DFT results

Calculations on FeTaF6 (space group Fm-3m) (uniaxial [001] strain of -2%) with r2SCAN+rVV10 yield an average DOS within approximately ±0.2 eV of the Fermi level of 0.389 states/eV per atom, a spin polarization P close to the Fermi level of -100 %, a largest on-site spin moment of 3.394 μ_B, a strain-induced change in total energy of -15.27 meV atom⁻¹ and a uniaxial stress (+ tensile, − compressive) of -3.363 GPa.
With WC, we obtain for Ta2Co3Cu (space group R-3m) (+4.5% shear strain between [0001] and [1-100]) an average DOS within approximately ±0.2 eV of the Fermi level of 1.071 states/eV per atom, a strain-induced change in total energy of 8.299 meV atom⁻¹ and a τ_shear of 4.715 GPa.
Calculations on Be4IrTl (space group F-43m) with r²SCAN yield an average DOS within approximately ±0.2 eV of the Fermi level of 0.173 states/eV per atom.
Calculations on BaZn (space group Cmcm) with GGA-PBEsol yield an average DOS within approximately ±0.2 eV of the Fermi level of 0.856 states/eV per atom, an average band velocity magnitude at EF of 3.069 10⁵ m/s, a Drude ħω_p (rms average over x, y and z) of 2.738 eV and a direction-averaged ρλ of 25.15 10⁻¹⁶ Ω m².
With r²SCAN, we obtain for W2CuAl (space group Pmmm) an average DOS within approximately ±0.2 eV of the Fermi level of 0.447 states/eV per atom, a Drude ħω_p (rms average over x, y and z) of 5.659 eV and a direction-averaged ρλ of 10.40 10⁻¹⁶ Ω m².
With LAK, we obtain for Ti2N (space group P-31m) an average DOS within approximately ±0.2 eV of the Fermi level of 0.743 states/eV per atom.
With GGA-PBEsol, we obtain for Nb3W2Mo (space group P2/m) (uniaxial [001] strain of +2.25%) an average DOS within approximately ±0.2 eV of the Fermi level of 0.608 states/eV per atom, a strain-induced change in total energy of 5.469 meV atom⁻¹ and a uniaxial stress (+ tensile, − compressive) of 4.460 GPa.
Calculations on Sc4InSiC2 (space group P-6m2) with r2SCAN-L yield an average DOS within approximately ±0.2 eV of the Fermi level of 0.394 states/eV per atom.
Calculations on Zr2ZnGe (space group P4/mmm) with LDA yield an average DOS within approximately ±0.2 eV of the Fermi level of 0.861 states/eV per atom and an average band velocity magnitude at EF of 3.584 10⁵ m/s.
With LDA, we obtain for Ti3ZnCo2 (space group P4/mmm) an average DOS within approximately ±0.2 eV of the Fermi level of 1.013 states/eV per atom.
Calculations on NbIrCu4 (space group F-43m) with r2SCAN+SOC (remark: doubtful: the average over energy may be far from the value at the Fermi level itself, and can even change the other way) yield an average DOS within approximately ±0.2 eV of the Fermi level of 0.202 states/eV per atom.
With HISS, we obtain for BaIr2Cu (space group R3m) an average DOS within approximately ±0.2 eV of the Fermi level of 0.645 states/eV per atom and an average band velocity magnitude at EF of 3.225 10⁵ m/s.